Calculated properties

Q: What does r2SCAN+rVV10 give for MgBe<sub>2</sub>Se<sub>3</sub> (space group Cmc2<sub>1</sub>)?
A: The formation energy per atom is -1.08 eV/atom.

Task: estimate the r²SCAN result for YPd<sub>6</sub>Tl (space group Fm-3m).
Answer: formation energy per atom -0.54 eV/atom

Task: estimate the r²SCAN result for LiMnNbTe<sub>4</sub> (space group I-4).
Answer: formation energy per atom -0.49 eV/atom

Task: estimate the r2SCANh result for Li2BeSiO4 (space group I-4).
Answer: formation energy per atom -2.83 eV/atom

Q: What does r²SCAN give for Ag<sub>2</sub>VO<sub>4</sub> (space group C2/m)?
A: The formation energy per atom is -1.34 eV/atom.

Q: What does HSEsol give for CsBr (space group Cmcm)?
A: The formation energy per atom is -1.91 eV/atom.
Experiment gives CsBr (CsCl type, Pm-3m) a formation enthalpy of -394.4 kJ/mol (298 K).

Q: What does r2SCAN+rVV10 give for Mg<sub>5</sub>TeO<sub>6</sub>(TeO<sub>3</sub>)<sub>2</sub> (space group R3)?
A: The formation energy per atom is -2.15 eV/atom.

Task: estimate the GGA-PBE result for half-Heusler ScNiBi.
Answer: formation energy per atom -0.64 eV/atom